Simulation summary

a collision-limit estimate on CCSD(T)//PBE0-D3(BJ) gives the gas-phase reaction ReCp(CO)2(PEt3) → ReCp(CO)(PEt3) + CO (remark: not checked against measurements) a log10 of an upper bound on the high-pressure rate constant in s⁻¹ (200 °C) of -12.9, a log10 of an upper bound on the high-pressure rate constant in s⁻¹ (300 °C) of -7.4 and a log10 of an upper bound on the high-pressure rate constant in s⁻¹ (400 °C) of -3.6. a collision-limit estimate on CCSD(T)//PBE0-D3(BJ) gives the gas-phase reaction ZnH(NiPr2) → ZnH + NiPr2 (remark: not checked against measurements) a log10 of an upper bound on the high-pressure rate constant in s⁻¹ (200 °C) of -18.2, a log10 of an upper bound on the high-pressure rate constant in s⁻¹ (300 °C) of -11.9 and a log10 of an upper bound on the high-pressure rate constant in s⁻¹ (400 °C) of -7.4. a collision-limit estimate on ωB97M-V//PBE0-D3(BJ) predicts that the gas-phase reaction TiI(NMe2)3 → Ti(NMe2)3 + I (remark: not checked against measurements; unsure, as CCSD(T) disagrees) has a log10 of an upper bound on the high-pressure rate constant in s⁻¹ (200 °C) of -17.6, a log10 of an upper bound on the high-pressure rate constant in s⁻¹ (300 °C) of -11.6 and a log10 of an upper bound on the high-pressure rate constant in s⁻¹ (400 °C) of -7.3. a collision-limit estimate on ωB97M(2)//PBE0-D3(BJ) predicts that the gas-phase reaction SnCpMe3 → SnCpMe2 + Me (remark: not checked against measurements) has a log10 of an upper bound on the high-pressure rate constant in s⁻¹ (200 °C) of -13.9, a log10 of an upper bound on the high-pressure rate constant in s⁻¹ (300 °C) of -8.3 and a log10 of an upper bound on the high-pressure rate constant in s⁻¹ (400 °C) of -4.3.